amorphous SiO2 with 4.1×10¹⁴ OH/cm², reaction [CH3O3S]* + Hf(NMe2)4 → NMe2* + [CH3O3S]Hf(NMe2)3 (Hf(NMe2)4 = tetrakis(dimethylamido)hafnium) at a full inhibitor layer of methanesulfonic acid (bound by MeSO3H + OH* → CH3SO3* + H2O; 3.4 per nm²), 1.45 nm² supercell
functional: r2SCAN+rVV10
remark: an unconfirmed saddle; one patch of a glass that a learned potential made; the slab has a lower form
Hf–O distance of the forming or breaking bond in the activated complex: 3.26 angstrom
N–Si distance of the forming or breaking bond in the activated complex: 2.79 angstrom
Hf–N distance of the forming or breaking bond in the activated complex: 2.20 angstrom
O–Si distance of the forming or breaking bond in the activated complex: 1.70 angstrom

rock-salt HfN [Fm-3m]
functional: r2SCAN with spin–orbit coupling
remark: not checked against measurements
electron-phonon coupling constant λ: 0.968
λ_tr: 1.35
logarithmically averaged phonon energy ħω_log: 21.9 meV

aqueous conversion of [Zn(C4H4O5)(H2O)5] (octahedral, singlet, ligand bound by 1 carboxyl O, protonated at alcohol O) to [Zn(C4H4O5)(H2O)3] (octahedral, singlet, ligand bound by 1 alcohol OH and 2 carboxyl O, protonated at coordinated alcohol O), balanced by liquid water; ligand, in any protonation state: L-malate
functional: ωB97M-V/SMD//B3LYP-D4 with no outer waters
remark: not checked against measurements
standard Gibbs free energy change at 25 °C: -10.6 kJ/mol

non-crystalline Si3N4 with 4.3 surface NH2 and 4.3 surface NH per square nanometer, Mo(CO)6 adsorbed on a full inhibitor layer of benzenethiol (bound by PhSH + NH2* → C6H5S* + NH3; 3.4 per nm²), less one molecule per cell,, 1.16 nm² supercell
functional: HSE06-D3(BJ)//r2SCAN+rVV10
remark: not checked against measurements; one patch of a glass that a learned potential made; the slab has a lower form
molecular adsorption energy (negative if bound): -0.56 eV

surface reaction CH3F_ads → CH3_ads + F_ads on CoSi(100), Co/Si termination
functional: harmonic transition-state theory on optB88-vdW//rev-vdW-DF2
remark: the same calculation in rev-vdW-DF2 missed its lab check on barriers
log10 of the rate constant of the forward reaction in s⁻¹ at 200 °C: 2.2
log10 of the rate constant of the forward reaction in s⁻¹ at 300 °C: 3.8
log10 of the rate constant of the forward reaction in s⁻¹ at 400 °C: 4.9
log10 of the reverse rate constant in s⁻¹ at 300 °C, per site at unit coverages: -10.5
log10 of the reactive sticking probability at 300 °C: -7.9

gaseous ZrMe
functional: ωB97M(2)//PBE0-D3(BJ)
remark: a ground state's spin is unsure
energy of the quartet relative to the doublet: 8.7 kJ/mol

isolated neutral Hf–Os diatomic system, lowest-energy electronic solution found
functional: scalar-relativistic r2SCAN
highest occupied orbital eigenvalue ε_H at 1 Å: -3.21 eV
highest occupied orbital eigenvalue ε_H at 1.1 Å: -3.26 eV
highest occupied orbital eigenvalue ε_H at 1.2 Å: -3.34 eV
highest occupied orbital eigenvalue ε_H at 1.3 Å: -3.47 eV
highest occupied orbital eigenvalue ε_H at 1.4 Å: -3.66 eV
highest occupied orbital eigenvalue ε_H at 1.5 Å: -3.88 eV

amorphous HfO2 with 6.7×10¹⁴ OH/cm², aniline adsorbed, 1.19 nm² supercell
functional: HSE06-D3(BJ)//r2SCAN+rVV10
remark: not checked against measurements; one patch of a glass that a learned potential made
molecular adsorption energy (negative if bound): -1.54 eV

LiCu2Ge [Fm-3m], (111) top surface, current along [10-1], single crystal with fully diffuse surfaces
functional: r2SCAN + a Boltzmann size-effect model
remark: not checked against measurements; its bulk resistivity comes from a calculation that missed its lab check
line resistivity at 295 K (5 nm CD, aspect ratio 1): 26.6 μΩ·cm
line resistivity at 295 K (10 nm CD, aspect ratio 1): 16.7 μΩ·cm
line resistivity at 295 K (20 nm CD, aspect ratio 1): 11.7 μΩ·cm

bare Cu(100), ordered monolayer of the phosphonic acid C4H11O3P (R-PO(OH)2 → RPO3* + H2, R = butyl), 4.51 molecules per nm², 2 per cell
functional: rev-vdW-DF2
remark: this kind of calculation missed its lab check; such tilts were far too large
average tilt of the tails away from the perpendicular to the surface: 41.5 deg

gas-phase dissociative electron attachment e⁻ + SnMe(NH2) → SnMe⁻ + NH2
functional: CCSD(T)//ωB97X-D3(BJ)
remark: not checked against measurements
thermochemical threshold E_th(0 K): 2.33 eV

an isolated pair of neutral H and Co atoms, lowest electronic state found, relative to the separate atoms
functional: scalar-relativistic ωB97M-V
remark: not checked against measurements
interaction energy at a separation of 0.05 Å: 5399.3 eV
interaction energy at a separation of 0.07 Å: 3413.2 eV
interaction energy at a separation of 0.1 Å: 2018.6 eV
interaction energy at a separation of 0.125 Å: 1423.3 eV
interaction energy at a separation of 0.15 Å: 1054.5 eV
interaction energy at a separation of 0.2 Å: 628.5 eV

Pt [Fm-3m], unsupported Ø 0.46 nm nanowire with [110] axial orientation, made, 3-atom repeat unit
functional: r2SCAN on rescaled PBEsol geometries
remark: this method missed its lab check on elements' work functions
work function Φ: 5.24 eV

GaN, tantalum-on-gallium substitution (Ta(Ga)), in the q = +2 charge state
functional: r2SCAN
distance between Ta and its 4 nearest N neighbours: 1.95 angstrom
Ta–N stretching force constant for the 4 nearest N neighbors: 19.0 eV/Å²

clean (110)-oriented RuAl surface, C atom (in C4F3; bonded to 2 C, and to Ru of the surface) of reacted hexafluorobutadiene (split into 3 × F (on Al and Ru) and C4F3 (on Al and Ru)), 1.00 nm⁻² coverage
functional: r2SCAN ΔSCF on r2SCAN+rVV10 geometries
remark: not checked against measurements; other products may be lower
core-level C 1s binding-energy shift (relative to C bonded to 2 C and F in gaseous C4F6, after adding the adsorbate-free surface's work function): -5.13 eV
initial-state part of the C 1s shift (relative to C bonded to 2 C and F in gaseous C4F6, after adding the adsorbate-free surface's work function): -1.79 eV
final-state (screening) part of the C 1s shift (relative to C bonded to 2 C and F in gaseous C4F6, after adding the adsorbate-free surface's work function): -3.34 eV

amorphous InGaZnO4 of low density (5.53 g/cm³), O atom (neighbours In at 2.03 Å (which has 6 O), In at 2.04 Å (5 O), In at 2.19 Å (5 O)), defect-free, quenched sample 4, 1 eV broadening, energy scale calibrated to ZnO's measured peak
functional: r2SCAN with a full core hole
remark: not checked against measurements; a learned potential made the glass
absolute height of the 1st of 4 peaks in the oxygen K-edge absorption spectrum: 0.69 Mb
maximum cross-section σ_max of O K-edge absorption peak 2 of 4: 0.74 Mb
σ_peak (O K-edge XAS, peak 3 of 4): 0.77 Mb
O K-edge NEXAFS peak height (absolute cross section, 4th of 4 peaks): 0.31 Mb